Formula  Symmetry  Functional  Result
LiNb3O8  Cmcm  r2SCAN meta-GGA  mean net atomic charge of Li from Bader analysis 0.91 e; mean net atomic charge of Nb from Bader analysis 2.83 e; mean net atomic charge of O from Bader analysis -1.18 e
C12H12CdCl2N2O2  P-1, no. 2  r²SCAN+rVV10  hole eff. mass (7° from [1−1−1]) 2.7 m_e; hole effective mass at 15 degrees from the crystallographic a direction 5.3 m_e; hole eff. mass (8° from [11−1]) 16 m_e
La4Ga2O9 cuspidine  -  r2SCAN meta-GGA  mean net atomic charge of La from Bader analysis 2.17 e; mean net atomic charge of Ga from Bader analysis 1.88 e; mean net atomic charge of O from Bader analysis -1.38 e
C11H14N2O2  C2/c  r²SCAN+rVV10  mh at 4° to [001] 6.2 m_e; hole mass 4° off the bc-plane normal 40 m_e
Mn5Fe2  C2/c  r2SCAN meta-GGA  Mn 3d partial density of states at the Fermi level per eV per Mn atom 0.40; Fe 3d partial density of states at the Fermi level per eV per Fe atom 0.47
Ca2InGa3Al4  P-4m2, no. 115  r2SCAN meta-GGA  cell volume per atom 21.1 Å³/atom
Cs3CdI5  Pnma  r²SCAN+rVV10 shifted to the HSE06 gap  index of refraction along a at a wavelength of 589 nm 1.89; refractive index along the b axis at 589 nm 1.92; RI at 589 nm (along c) 1.90
EuYAuTe3  Cmcm  r²SCAN+rVV10  NV (300 K) 2.3e+20 per cm³; separation of the two highest valence bands in the VBM spin channel 0.00 eV; energy separation between the spin-up and spin-down valence-band maxima 0.49 eV
YRu2B2  I4/mmm  r2SCAN meta-GGA  cell volume per atom 14.7 Å³/atom
MnB4O7  Cmcm  r²SCAN+U  hole mass along the a-axis 24 m_e; effective hole mass along the crystallographic c axis 33 m_e
CaEu2UO6  P21/c, no. 14  HSE06 hybrid DFT  calculated min. direct gap 0.14 eV
GdNiAl4  Cmcm, no. 63  r2SCAN meta-GGA  magnitude of the Ni quadrupole coupling constant 6.86 MHz; maximum nickel nuclear quadrupole resonance (NQR) frequency 3.91 MHz
LiNiCoF6  P42nm, no. 102  r²SCAN+U  energy above the hull (EAH) 0.0 meV/atom; crystal density 4.14 g/cc
CsKYb2P2  P4mm  r2SCAN meta-GGA  electronic band gap at the r2SCAN level without SOC 0.10 eV
YCu2  Imma, no. 74  r2SCAN meta-GGA  real permittivity ε′ at 633 nm -14; imaginary part of the dielectric constant at a wavelength of 633 nm 12
Ba2NiCuZn6  Fm-3m  r2SCAN meta-GGA  real permittivity ε′ at 633 nm 10; imaginary part of the dielectric constant at a wavelength of 633 nm 26